Calculated properties

Formula	Case	Theory	Remark	Ratio of forward rate constants for H and D, kf(H)/kf(D), at 125 °C	Ratio of forward rate constants for H and D, kf(H)/kf(D), at 400 °C	kH/kD for the reverse reaction at 125 °C	kH/kD for the reverse reaction at 400 °C
•Si≡C3 defect near the interface of SiO2 on polar-face 4H-SiC in model 3	0.6 Å into the 4H-SiC from interface 1, the Si face, (0001), of 4H-SiC against SiO2, total charge 0, reaction: Si• + HCl → Si-Cl + H	r2SCAN + harmonic transition-state theory	one path at one site in one model; the released atom ends up bonded, not free; only H's modes are counted, with one too many at the saddle; no tunnelling; not checked against measurements	1.0	1.0	1.6	1.3